Task: estimate the r2SCAN+rVV10 result for carbon diselenide (CSe₂) (Cmce, no. 64) (remark: doubtful: it includes the strain energy of another functional's geometry).
Answer: relative energy E_rel (reference: P42/mnm structure) -22.40 meV/atom

Q: What does MS-PBEl give for 2H-tantalum disulfide (P6₃/mmc, no. 194) (remark: doubtful: it includes the strain energy of another functional's geometry)?
A: The relative energy E_rel (reference: P42/mnm structure) is -201.5 meV/atom.